| compound | symmetry | case | functional | remark | result |
|---|---|---|---|---|---|
| Cs₂MnFeS₄ (cesium manganese iron sulfide) | #44 | - | PET-OMat-S (machine-learned potential) | not the ground state | ΔE_f -0.89 eV/atom |
| ordered TiS₀.₅SeTe₀.₅ | - | atomically thin sheet | PBE | - | DOS near E_F (about ±0.2 eV) 0.318 states/eV per atom |
| Mg₂SnTiO₆ (magnesium tin titanium oxide) | #123 | - | PBEsol | - | ΔE_f -2.09 eV/atom |
| BAs | P63/mmc | - | PET-OMAD-S (machine-learned potential) | - | total energy per atom referenced to the zinc-blende (B3) structure 963.1 meV per atom |